| crystal | space group | case | functional | result |
|---|---|---|---|---|
| CoFe₅Ge₆ | P2/m, No. 10 | - | r2SCAN | atomic volume 14 Å³/atom |
| PtKGe | P2₁3, No. 198 | - | r2SCAN | formation energy per atom -0.5 eV/atom |
| LuLaO₃ | R-3, No. 148 | - | r2SCAN | ρ_calc 7.76 g/cm^3; atomization energy per atom 7.07 eV/atom |
| Co₃TiB₂ | P6/mmm, No. 191 | nonmagnetic calculation | r2SCAN | formation energy per atom -0.4 eV/atom |